{"formula": "Eu(NH₃)₂(BH₄)₂", "sg": "Pbcn, No. 60", "xc": "r2SCAN+rVV10 shifted to the HSE06 gap", "index of refraction along a at a wavelength of 589 nm": 1.64, "refractive index along the b axis at 589 nm": 1.66, "real part of the refractive index for E ∥ c at 589 nm": 1.61}
{"formula": "YS₂Br₂", "sg": "P-1, No. 2", "xc": "r2SCAN+rVV10", "hole density-of-states effective mass [m0]": 20, "valence band effective density of states Nv at 300 K [cm^-3]": 2.2e+21, "energy offset between the first and second valence bands [eV]": 0.42}
{"formula": "Na₃V(AsO₄)(CO₃)", "sg": "P2₁/m, No. 11", "xc": "r2SCAN+U", "formation energy from the elements [eV atom⁻¹]": -1.9}
{"formula": "Y₃CoSn₂", "sg": "Pnma, No. 62", "xc": "r²SCAN", "⟨q_Bader⟩(Y) [e]": 1.53, "⟨q_Bader⟩(Co) [e]": -1.00, "⟨q_Bader⟩(Sn) [e]": -1.80}
{"formula": "Y4Cu2AuZn", "sg": "R-3m", "xc": "r²SCAN", "imaginary part of the interband dielectric function at 0.5 eV": 69, "imaginary part of the interband dielectric function at 0.75 eV": 50, "imaginary part of the interband dielectric function at 1 eV": 29, "imaginary part of the interband dielectric function at 1.25 eV": 16, "imaginary part of the interband dielectric function at 1.5 eV": 10, "imaginary part of the interband dielectric function at 2 eV": 8.4}
{"formula": "K₂AuOH", "sg": "P2₁/m, No. 11", "xc": "r²SCAN", "Bader volume averaged over K sites [Å^3]": 21.6, "Bader volume averaged over Au sites [Å^3]": 48.3, "Bader volume averaged over O sites [Å^3]": 20.6, "Bader volume averaged over H sites [Å^3]": 3.5}
{"formula": "C20H20CuF6N4P", "sg": "I-4", "xc": "r2SCAN+rVV10", "formation energy from the elements [eV atom⁻¹]": -0.4}
{"formula": "Na₃Sr₂OsO₆", "sg": "C2/m, No. 12", "xc": "r²SCAN", "electron band mass [m0]": 9.50}
{"formula": "marcasite-type FeSe₂", "sg": "Pnnm, No. 58", "xc": "HSE", "calculated Eg [eV]": 1.6, "expt.": "band gap 0.9 eV"}
{"formula": "Ba₂IrPdGa₆", "sg": "R-3m, No. 166", "xc": "r²SCAN", "unscreened Drude plasma energy [eV]": 2.53, "smallest principal Drude plasma energy ħω_p [eV]": 2.45, "lowest plasmon energy ħω_pl [eV]": 11.95, "solar energy absorption of an opaque layer [%]": 44, "daylight transmission at 10 nm thickness [%]": 23, "bandwidth of hyperbolic dispersion [eV]": 0.00}
{"formula": "C₇H₃F₃O₂", "sg": "P2₁/c, No. 14", "xc": "r2SCAN+rVV10", "energy offset between the first and second valence bands [eV]": 0.00}
{"formula": "antiperovskite Rb₃OBr", "xc": "r2SCAN+rVV10 shifted to the HSE06 gap", "zero-frequency electronic refractive index": 1.67, "high-frequency dielectric constant ε∞": 2.78, "589 nm refractive index": 1.68, "E_onset (direct absorption, α = 1/μm) [eV]": 1.64, "calculated absorption onset relative to the band gap [eV]": 0.03, "E_onset (direct absorption, α = 10/μm) [eV]": 5.59}
{"formula": "Ba₃Ga₁₀GeO₂₀", "sg": "C2/m, No. 12", "xc": "r²SCAN", "per-atom electron population of the occupied Ba(5p) states": 5.9, "mean energy of the filled barium 5p states measured from the valence band edge [eV]": -10.11, "per-atom electron population of the occupied Ga(4s) states": 0.5, "mean energy of the filled gallium 4s states measured from the valence band edge [eV]": -5.37, "per-atom electron population of the occupied Ga(4p) states": 0.8, "mean energy of the filled gallium 4p states measured from the valence band edge [eV]": -3.10}
{"formula": "KAgCeF₆", "sg": "P-3, No. 147", "xc": "r2SCAN shifted to the HSE06 gap", "zero-frequency electronic refractive index": 1.80, "high-frequency dielectric constant ε∞": 3.23, "589 nm refractive index": 2.08, "Δn (long-wavelength limit)": 0.050, "birefringence (λ = 589 nm)": 0.193, "E_onset (direct absorption, α = 1/μm) [eV]": 2.33}
{"formula": "YMg14Al", "sg": "Amm2", "xc": "r²SCAN", "formation energy from the elements [eV atom⁻¹]": 0.0}
{"formula": "VO2F", "sg": "P31", "xc": "r²SCAN", "energy offset between the first and second valence bands [eV]": 0.00}